Calculated properties

## Sc₂CN (P4/mmm, #123), (110)-oriented surface, slab thickness = 9.2 Å
PBE results
WF: 4.1 eV

## YAgPb (P-62m), (10-10) surface, 13.1 Å film
LDA results
WF: 3.0 eV